DFT results

Calculations on Mg-doped rocksalt ZnO with 25% of the cation sites substituted (stress-free, one quasi-random Zn36Mg12O48 cell) with HSE06 on r2SCAN+rVV10 geometries (remark: not checked against measurements) yield a VBO vs. wurtzite phase, anion-site alignment of 0.16 eV and a ΔE_c relative to wurtzite (anion-aligned) of 0.55 eV. Calculations on ZB Zn0.67Mg0.33O containing tin dopants on 2.08% of cation sites and compensating cation vacancies at a site fraction of 2.08% (stress-free, one quasi-random Zn30Mg16SnO48 cell) with HSE06 on r2SCAN+rVV10 geometries (remark: not checked against measurements) yield a VBO vs. wurtzite phase, anion-site alignment of 0.08 eV and a ΔE_c relative to wurtzite (anion-aligned) of -0.21 eV. With HSE06 on r2SCAN+rVV10 geometries, we obtain for layered hexagonal Ga0.75Sc0.25N alloyed with Al (25% of the cation sublattice), flat layers imposed (stress-free, one quasi-random Ga24Sc12Al12N48 cell) (remark: not checked against measurements) a VBO vs. wurtzite phase, anion-site alignment of 0.98 eV and a ΔE_c relative to wurtzite (anion-aligned) of 0.00 eV. With HSE06 on r2SCAN+rVV10 geometries, we obtain for layered hexagonal GaN alloyed with In (41.7% of the cation sublattice), flat layers imposed (stress-free, one quasi-random Ga28In20N48 cell) (remark: not checked against measurements) a VBO vs. wurtzite phase, anion-site alignment of 0.09 eV and a ΔE_c relative to wurtzite (anion-aligned) of 0.00 eV.